Calculated properties

crystal; system; method; remark; result
gallium zinc oxide (amorphous, 1 Ga per 1 Zn); "O atom (of a hydroxyl; neighbours Zn at 1.89 Å (which has 2 O), Zn at 1.97 Å (4 O); H at 0.984 Å; 0.98 Å from the defect) at interstitial H (charge -1; as a hydroxyl; nearest metals Zn at 2.3 Å, Zn at 2.4 Å, Ga at 2.6 Å, Zn at 2.9 Å and Ga at 2.9 Å)"; LAK on r²SCAN geometries; "such values missed their lab check; a learned potential made the glass; metals trap two of the electrons; includes a lasting rearrangement of the glass"; "quadrupole coupling C_Q of ¹⁷O -4.93 MHz; field-gradient asymmetry η 0.23"
amorphous mixed oxide of indium, gallium and zinc in the atomic proportions 2:3:1; "O atom (bonded to 1 In and 2 Ga; 2.71 Å from the defect) at interstitial H (charge +1; as a hydroxyl; nearest metals Ga at 2.5 Å, In at 2.6 Å, Ga at 2.7 Å, In at 2.9 Å and Ga at 2.9 Å)"; LAK on r²SCAN geometries; "such values missed their lab check; a learned potential made the glass"; quadrupole coupling C_Q of ¹⁷O 4.93 MHz
gallium zinc oxide (amorphous, 5 Ga per 1 Zn); "O atom (bonded to 3 Ga; to 3 Ga and 1 Zn without the defect; 2.77 Å from the defect) at an O vacancy with one H 3.9 Å away (charge +1; as H on metal; the missing O was bonded to 3 Ga; the metals nearest to the vacant site are Ga at 1.8 Å, Ga at 2.1 Å, Ga at 2.4 Å, Ga at 2.9 Å and Ga at 3.2 Å)"; HSE06 on r²SCAN geometries; "such values missed their lab check; a learned potential made the glass"; quadrupole coupling C_Q of ¹⁷O 4.27 MHz
indium gallium oxide (amorphous, 1 In per 2 Ga); O atom (bonded to 2 In and 1 Ga at 1.85 to 2.16 Å), defect-free quenched configuration #6; r2SCAN; "such values missed their lab check; a learned potential made the glass"; "quadrupole coupling C_Q of ¹⁷O 5.15 MHz; field-gradient asymmetry η 0.24"